aqueous [HfF6]²⁻, octahedral, singlet / B3LYP-D4/C-PCM with no outer waters / highest vibrational wavenumber in the harmonic approximation: 547 cm⁻¹